Calculated properties

When a molybdenum interstitial in baddeleyite-type HfO2 (total magnetic moment 2 μB for q = +2 and 1 μB for q = +1, metastable configuration at q = +1) is calculated with HSE06 hybrid DFT (remark: such barriers missed their lab check, and real ones can be far lower), the classical barrier for electron capture at charge state +2 (configuration-coordinate diagram) is 0.51 eV and the Marcus electron-capture barrier, q = +2 is 0.46 eV.
We ran HISS on an iron-on-silicon substitution in α-quartz SiO2 (net spin moment: 3 μB for charge +1, 4 μB for charge 0) (remark: such barriers missed their lab check, and real ones can be far lower) and found that its classical hole capture barrier at charge 0 from the configuration coordinate diagram is 0.03 eV and its Eb (Marcus), hole capture, q = 0 is 0.04 eV.